Simulation summary

the reaction cyclo[CH2CH2CH2CHCH]* → cyclo[CH2CH2CHCHCH]* + H* on Si/Ti-terminated Ti5Si3(0001) / harmonic transition-state theory on optB88-vdW//rev-vdW-DF2 (remark: the same calculation in rev-vdW-DF2 missed its lab check on barriers; the program warned about an electronic state) / log10 of the forward rate constant in s⁻¹ (200 °C): 5.9 / log10 of the forward rate constant in s⁻¹ (300 °C): 7.1 / log10 of the forward rate constant in s⁻¹ (400 °C): 8.0 / log10 of the backward rate constant in s⁻¹ (300 °C, per site at unit coverages): 0.1 / log10 of the reaction probability per collision from the gas (300 °C): 0.0